Calculated properties

Within GGA-PBEsol, a lone H ad-atom on Ir(111) (remark: not checked against measurements) is found to have an adsorption energy from the free atom (negative if bound) of -2.875 eV.
Within RPBE, a single Mo adatom on the Cu_0.75Ga_0.25 top layer of Cu(100) (remark: the same calculation in r2SCAN+rVV10 missed its lab check on metal adatoms; the adatom is metastable, as it's lower once it enters or rearranges the surface; the added element's arrangement is assumed) is found to have an adsorption energy from the free atom (negative if bound) of -2.222 eV.
a lone H ad-atom on W(110) was studied in RPBE (remark: not checked against measurements), where its adsorption energy from the free atom (negative if bound) equals -2.935 eV.
Within r2SCAN+rVV10, a single Mo adatom on Ru(0001) under 1.5% of biaxial compression (remark: this method missed its lab check on metal adatoms) is found to have an adsorption energy from the free atom (negative if bound) of -4.942 eV.
Within GGA-PBEsol, a single W adatom on one layer of pseudomorphic W on Mo(110) (remark: the same calculation in r2SCAN+rVV10 missed its lab check on metal adatoms; the added element's arrangement is assumed) is found to have an adsorption energy from the free atom (negative if bound) of -7.641 eV.
Within r2SCAN+rVV10, a single Ru adatom on Ta(110) with Zn in a quarter of its top layer (remark: this method missed its lab check on metal adatoms; the added element's arrangement is assumed) is found to have an adsorption energy from the free atom (negative if bound) of -6.662 eV.
isolated Cu_ad on Co(0001) with a 1/4 ML I adlayer was studied in RPBE (remark: the same calculation in r2SCAN+rVV10 missed its lab check on metal adatoms; the added element's arrangement is assumed), where its adsorption energy from the free atom (negative if bound) equals -2.474 eV.